Calculated properties

## ordered FrBr0.75Cl0.25 [#221]
r2SCAN+rVV10 results
electron density of states mass: 0.34 m_e
effective density of conduction states at 300 K: 5e+18 per cm³
distance to the next conduction band: 0.87 eV
hole mass: 2.0 m_e
hole density of states mass: 11 m_e
effective density of valence states at 300 K: 9.6e+20 per cm³

## AuGa3Pt4Y2 [#115]
DFT (r2SCAN) results
electrons per atom (filled shells, Ga 4s): 1.2
band centre from the Fermi level (filled shells, Ga 4s): -7.09 eV
electrons per atom (filled shells, Ga 4p): 2.3
band centre from the Fermi level (filled shells, Ga 4p): -3.73 eV

## AsGeHf2 [#166]
DFT (r2SCAN) results
field gradient Vzz (Hf): 0.15 ×10²¹ V/m²
field gradient's asymmetry (Hf): 0.00
quadrupole coupling size (Hf): 12.6 MHz
highest NQR line (Hf): 2.70 MHz
field gradient Vzz (Ge): 0.13 ×10²¹ V/m²
field gradient's asymmetry (Ge): 0.00

## CaCo2Ga2 [I4/mmm]
DFT (r2SCAN) results
electrons per atom (filled shells, Co 3d): 7.9
band centre from the Fermi level (filled shells, Co 3d): -1.63 eV
electrons per atom (filled shells, Ga 4s): 1.3
band centre from the Fermi level (filled shells, Ga 4s): -6.55 eV
electrons per atom (filled shells, Ga 4p): 2.6
band centre from the Fermi level (filled shells, Ga 4p): -2.45 eV

## AsSSn4Te2 [#10]
r2SCAN+rVV10 results
quadrupole coupling size (S): 2.58 MHz
highest NQR line (S): 1.31 MHz

## Ag5Br8Cu [#82]
r2SCAN+U+rVV10 results
plasma frequency: 1.17 eV
rms Fermi velocity: 1.20 ×10⁵ m/s
resistivity times mean free path: 51.3 ×10⁻¹⁶ Ω m²
lowest plasma frequency: 0.84 eV
highest plasma frequency: 1.31 eV
resistivity times mean free path along best axis: 42.8 ×10⁻¹⁶ Ω m²

## N4Np2TaU [#10]
DFT (r2SCAN) results
site moments (U): -0.63 μB
site moments (Ta): -0.07 μB

## Cl6Ga4H [#31]
r2SCAN+rVV10 results
electron density of states mass: 2.0 m_e
effective density of conduction states at 300 K: 7.3e+19 per cm³
distance to the next conduction band: 0.01 eV
hole mass: 4.0 m_e
hole density of states mass: 5.9 m_e
effective density of valence states at 300 K: 3.6e+20 per cm³